Compound & Space group & Functional & Photon energy at which the interband ε$_2$ reaches 1 for the best-conducting or the mean polarization [eV] & First plasmon energy E$_p$ (best-conducting or mean polarisation) [eV] \\
\hline
Y2Sc3O7 & C2/m & r²SCAN, for the best-conducting or the mean polarisation & 5.66 & 1.78 \\